At the DFT (LDA) level, Os4Si3Ge3 in C222 shows a hole eff. mass (directional harmonic avg.) of 0.256 m_0.

According to DFT-HSE06, Al2Ti2O7 (aluminum titanium oxide) in C2/c (uniaxially strained by +0.75% along [001]) has a calculated bandgap of 5.29 eV.

At the rVV10 level, intermetallic TiFe2Cd in P4/mmm (remark: doubtful) shows a volume of 14.4 Å³/atom.

At the vdW-DF2 level, Lu in P63/mmc (-1.5% uniaxial strain along [11-20]) shows a lowest optical phonon frequency at Γ (imaginary shown as negative) of 65.34 1/cm.

At the rev-vdW-DF2 level, Ag2TiCl6 (silver titanium chloride) in R-3 (keeping the Ag2ZrCl6 lattice) shows a single-crystal elastic constant C33 of 31.97 GPa, a single-crystal elastic constant C44 of 5.02 GPa and a Poisson's ratio νH in the Hill approximation of 0.341.

According to evGW0@PBEsol, MgAgAlTe3 (magnesium silver aluminum telluride) in Cm has a calculated bandgap of 1.79 eV.

At the DFT-HSE06 level, NaCaLuH6 in P-6 (-0.8% biaxial strain in the (11-20) plane) shows an a of 5.743 Å, a c-axis lattice parameter of 3.378 Å, a crystallographic density Dx of 4.176 g cm⁻³, a mean NN distance of 2.186 Å, a smallest first-neighbour distance of hydrogen of 2.164 Å and a longest H bond length in the first coordination shell of 2.603 Å.

At the DFT-r2SCAN level, SrMg2Sb2O8 in P-3 (keeping the SrMg2P2O8 lattice) shows a mean NN distance of 1.868 Å and an average Sb-site bond length (4 nearest neighbors) of 1.842 Å.